Computed values

BiSbSeTe2 [C2/m], 67% unlike-species pairs, C2/m ordering | DFT (LDA) | computed band gap E_g 0.00 eV
MoWS4, 2D form, uniaxially strained in-plane by +0.5%, normal to a shortest lattice vector | DFT-PBE | computed band gap E_g 0.00 eV
HfZnO3 [R3c] | PBE+U | computed band gap E_g 3.90 eV
tetragonal WO3 [P4/ncc], under 4 GPa pressure | HSE06@PBE | computed band gap E_g 2.84 eV; vs expt.: WO3 (phase not stated) at ambient pressure: band gap 2.6 eV (direct)
W2CoGe3Si3 [I4mm] | optB88-vdW | computed band gap E_g 0.00 eV
GaCd3N [Pm-3m], at the lattice parameters of Zn3GaN | DFT-PBE | computed band gap E_g 0.00 eV
TaHf2ScO8 [I-4] | DFT-HSE06 | computed band gap E_g 5.29 eV
Sc2MnS4 [Fd-3m], -1.6% uniaxial strain along [001] | DFT-PBE | computed band gap E_g 0.56 eV